First-principles data

Calculations on Ba2 Ca2 P2 Se1 [I4/mmm] with r²SCAN+rVV10 yield a first-neighbor distance r(Ca–Se) of 2.60 angstrom, a first-neighbor distance r(Ba–Se) of 3.13 angstrom and a first-neighbor distance r(Ba–P) of 3.21 angstrom. With r2SCAN, we obtain for Ag2CrS2F [P-3m1] a first-neighbor distance r(Cr–S) of 2.43 angstrom and a first-neighbor distance r(Ag–F) of 2.49 angstrom. With r2SCAN, we obtain for double perovskite Ba2ScNbO6 [Fm-3m] a first-neighbor distance r(Nb–O) of 2.00 angstrom, a first-neighbor distance r(Sc–O) of 2.12 angstrom and a first-neighbor distance r(Ba–O) of 2.91 angstrom. With r²SCAN+rVV10, we obtain for Si1 Te2 [P21/c] a first-neighbor distance r(Si–Te) of 2.51 angstrom. Calculations on Ba1 F7 Fe2 [P-1] with r²SCAN+U yield a first-neighbor distance r(Fe–F) of 1.88 angstrom and a first-neighbor distance r(Ba–F) of 2.65 angstrom. With r2SCAN, we obtain for Li1 Na1 S1 [P4/nmm] a first-neighbor distance r(Li–S) of 2.45 angstrom and a first-neighbor distance r(Na–S) of 2.81 angstrom. Calculations on Eu2MgH6 [P-3m1] with r2SCAN yield a first-neighbor distance r(Mg–H) of 1.93 angstrom and a first-neighbor distance r(Eu–H) of 2.48 angstrom. With r2SCAN, we obtain for SmAlO3 perovskite a first-neighbor distance r(Al–O) of 1.90 angstrom and a first-neighbor distance r(Sm–O) of 2.33 angstrom. Calculations on Ba1 O9 Ru3 [P21/m] with r2SCAN yield a first-neighbor distance r(Ru–O) of 1.86 angstrom and a first-neighbor distance r(Ba–O) of 2.58 angstrom. Calculations on Al1 Ga1 O8 P2 [C2] with r2SCAN yield a first-neighbor distance r(P–O) of 1.53 angstrom, a first-neighbor distance r(Al–O) of 1.74 angstrom and a first-neighbor distance r(Ga–O) of 1.82 angstrom. With r²SCAN+rVV10, we obtain for Mn2 Te6 Ti1 [C2/m] a first-neighbor distance r(Mn–Te) of 2.71 angstrom and a first-neighbor distance r(Ti–Te) of 2.75 angstrom. With r2SCAN, we obtain for rock-salt SnS a first-neighbor distance r(Sn–S) of 2.91 angstrom. Calculations on Ag1 F6 Sb1 [Ia-3] with r2SCAN yield a first-neighbor distance r(Sb–F) of 1.90 angstrom and a first-neighbor distance r(Ag–F) of 2.47 angstrom. With r2SCAN, we obtain for rock-salt NaF [Fm-3m] a first-neighbor distance r(Na–F) of 2.30 angstrom. With r²SCAN+rVV10, we obtain for Cd1 Se1 Te1 Zn1 [R3m] a first-neighbor distance r(Zn–Se) of 2.44 angstrom, a first-neighbor distance r(Zn–Te) of 2.64 angstrom and a first-neighbor distance r(Cd–Se) of 2.65 angstrom. Calculations on SrZn(OH)4·H2O [P-1] with r2SCAN yield a first-neighbor distance r(O–H) of 0.96 angstrom, a first-neighbor distance r(Zn–O) of 1.93 angstrom and a first-neighbor distance r(Sr–O) of 2.53 angstrom. With r2SCAN, we obtain for Ag1 F5 Sn1 [C2/c] a first-neighbor distance r(Sn–F) of 1.94 angstrom and a first-neighbor distance r(Ag–F) of 2.34 angstrom. Calculations on Br3 Rb1 V1 [P63/mmc] with r²SCAN+U+rVV10 yield a first-neighbor distance r(V–Br) of 2.63 angstrom and a first-neighbor distance r(Rb–Br) of 3.69 angstrom. Calculations on Ba2SrMoO6 [C2/m] with r2SCAN yield a first-neighbor distance r(Mo–O) of 1.92 angstrom, a first-neighbor distance r(Sr–O) of 2.43 angstrom and a first-neighbor distance r(Ba–O) of 2.69 angstrom. Calculations on Bi13 O20 [I23] with r2SCAN yield a first-neighbor distance r(Bi–O) of 2.07 angstrom. With r2SCAN, we obtain for Cl1 N1 Sr2 [R-3m] a first-neighbor distance r(Sr–N) of 2.61 angstrom and a first-neighbor distance r(Sr–Cl) of 3.13 angstrom. With r²SCAN+rVV10, we obtain for Ag2 S1 Se3 Si1 Sr1 [P1] a first-neighbor distance r(Si–S) of 2.12 angstrom, a first-neighbor distance r(Si–Se) of 2.28 angstrom, a first-neighbor distance r(Ag–S) of 2.52 angstrom, a first-neighbor distance r(Ag–Se) of 2.59 angstrom and a first-neighbor distance r(Sr–Se) of 3.20 angstrom. Calculations on LaCuSeS [P21/c] with r2SCAN yield a first-neighbor distance r(Cu–S) of 2.30 angstrom, a first-neighbor distance r(Cu–Se) of 2.48 angstrom and a first-neighbor distance r(La–S) of 2.89 angstrom. With r2SCAN, we obtain for α-BiB3O6 [C2] a first-neighbor distance r(B–O) of 1.34 angstrom and a first-neighbor distance r(Bi–O) of 2.11 angstrom.